First-principles data

| Formula | Symmetry | Case | Functional | Remark | Result |
|---|---|---|---|---|---|
| polar Pca2₁ phase of Hf0.75Zr0.25O2 with 3.12 cat.% Ba and compensating vacancies on 1.56% of O sites | - | zero external stress, one special quasi-random Hf23Zr8BaO63 cell, domain-wall-free switching with interchange of the spacer and polar layers | r²SCAN | not checked against measurements; another path to the same state is lower | polarization reversal barrier 70.4 meV per formula unit |
| bixbyite In2O3 | Ia-3 | Sn on In's site next to Zn on In's site, charge +1, spin 1/2, on the In site with 6 O at a mean 2.19 Å and the In site with 6 O at a mean 2.19 Å, about C1 symmetry, nucleus: Sn with 6 O at 2.06 to 2.14 Å, part of the defect, 5.67 Å from the atom with the most spin | HSE | a lower, rearranged state exists | local spin population from Voronoi analysis 0.000 electrons |
| bare β-Ga2O3(010) | - | surface Ga atom (bonded to 5 O; 1.7 Å below the adsorbate-free surface's top heavy atom) beside reacted GaEt3 (split into C4H10Ga (on O) and C2H5 (on Ga)), coverage 0.73 per nm² | HSE06 ΔSCF on r²SCAN+rVV10 geometries | its lab check passed, but had no case like this; the surface is metastable, as it has a lower form; other products may be lower | Ga 2p3/2 binding energy shift relative to the substrate peak 0.41 eV |
| a 2-atom Zn cluster on bare β-Si3N4(0001) | - | lowest form found, unreacted with the surface | rev-vdW-DF2 | the same calculation in r2SCAN+rVV10 missed its lab check; the surface is metastable, as it has a lower form; the flat form isn't level | energy per atom relative to the bulk metal -0.09 eV; binding energy per atom relative to free atoms (positive = bound) 1.19 eV |
| zinc-blende ZnSe | F-43m | vacancy–lithium complex (VZn–LiZn), charge -1, Cs symmetry, local vibrational mode: the 2nd highest of 2 | r²SCAN | - | harmonic isotope shift for ⁷Li → ⁶Li substitution at the defect Li site 27.2 cm^-1 |
| α-Ga2O3 (R-3c) with 1.56 % of the Ga atoms substituted by Si, i.e. 6.5×10²⁰ Si per cm³ | - | neutral dopants in a periodic supercell, undoped r2SCAN lattice parameters, without SOC | LAK on r²SCAN geometries | not checked against measurements | impurity potential seen by electrons 1.04 eV from EC at a crystal momentum transfer of 0.59 Å⁻¹ (rms matrix element × V_cell) 11 eV Å³ |
| the reaction CH3F* → CH3* + F* on Si-terminated HfSi(210) (axes b < c < a) | - | - | rev-vdW-DF2 | this method missed its lab check; a structure isn't fully relaxed | activation energy from the adsorbed reactant 0.57 eV; TS energy vs. gas-phase reactant -0.04 eV |
| RuTi | Pm-3m | rhodium at the ruthenium position (RhRu) | RPBE on r²SCAN geometries | not checked against measurements | dissolution energy of Rh with elemental bulk Rh and Ru as reference states -0.06 eV |
| alpha-Al2O3 | R-3c | interstitial W, charge +2, spin 1, about S6 symmetry, nucleus: W with 6 O at 2.08 Å and 2 Al at 2.31 Å, part of the defect and with the most spin | DD-PBE0 on HSE06 geometries | - | local spin population from Voronoi analysis 1.459 electrons |
| (111) surface of silicon with every outermost atom terminated by a single fluorine atom | - | etch step (*Si)SiF3 + Cl2(g) → *SiCl + SiClF3(g) (Cl2 breaking the last Si-Si back bond; once the site has reacted with 2 F2), in-plane cell area of 1.15 nm² | HSE06-D3(BJ)//r²SCAN+rVV10 | not checked against measurements; an adsorbed atom starts beneath the surface; may include the relief of strain in an etched pit | energy of the separated products relative to the separated reactants -3.37 eV |
| GaF3 (01-12) with one GaF3 unit added | - | reaction Ga* + 3 F* + 3 HI(g) → GaI3(g) + 3 HF(g) at the added Ga atom (originally bonded to 6 F), cell area 2.01 nm² | RPBE//r²SCAN+rVV10 | r2SCAN+rVV10 missed its lab check on which materials etch | net reaction energy per atom removed -0.74 eV |
| Si–N bond-breaking step in the wet etching of SiCN (modeled by the Si(CH3)(NH2)2-NHSiH3 cluster) by aqueous HO2⁻ with retention of the etchant's O–O bond | - | 3 additional explicit water molecules, 1 M etchant, associative mechanism | PBE0-D3(BJ)/SMD//B3LYP-D4 | this method missed its lab check | Gibbs energy change ΔG for forming the prereaction complex from the separated reactants at 25 °C 8.0 kJ/mol; free energy of the Si–O bond-forming transition state TS1 relative to the isolated reactants at 25 °C 44.2 kJ/mol; Gibbs free energy of the first intermediate (adduct) relative to the separated reactants at 25 °C 41.6 kJ/mol; ΔG‡(TS2, H transfer) measured from the separated reactants at 25 °C 62.3 kJ/mol; relative Gibbs energy of the adduct INT2 (25 °C, separated reactants as zero) 62.9 kJ/mol; free energy of the product complex with respect to the isolated reactants at 25 °C -11.2 kJ/mol |